Computed values

With BLYP, we obtain for P(Se) in SrSe2 in C2/c (1 in 16) a computed maximum bandgap in the neighbourhood of the Fermi energy of 0.315 eV and a computed E_gap (HOMO-LUMO) of 0.315 eV.
With DFT-HSE06, we obtain for a (100)-cut slab of Sc4FeCo3 (about 9 Å thick ({110} on the underlying cubic axes)) (remark: doubtful) a work function Φ of 4.15 eV.
Calculations on ZrTa5Ir2 in P-4m2 with BEEF-vdW yield an enthalpy of formation of -0.44 eV atom⁻¹.
With DFT-r2SCAN, we obtain for the (11-20) surface plane of CoNi3Cu2 in P3m1 (7.4 Å film) an average nearest-neighbor distance ⟨d_NN⟩ of 2.383 Å, a film thickness (nucleus to nucleus) of 6.185 Å and a smallest interatomic separation of 2.334 Å.